With r2SCAN, we obtain for an O vacancy holding one H (charge 0; as H on metal; the missing O was bonded to 3 In and 1 Zn; nearest metals Zn at 1.8 Å, In at 2.2 Å, In at 2.4 Å, In at 2.4 Å and Ga at 3.7 Å) in InGaZnO$_4$ with an amorphous structure (remark: not checked against measurements; a learned potential made the glass; it may ionize in a larger cell; this form is never the stable one in HSE06) an overall ESR hyperfine broadening from In, Ga and H nuclei (standard deviation σ) of 647.8 mT, an overall ESR hyperfine broadening from In, Ga and H nuclei (standard deviation σ, single dominant nucleus excluded) of 63.2 mT and a spin-density participation ratio normalised to a cell of about 170 atoms of 0.041.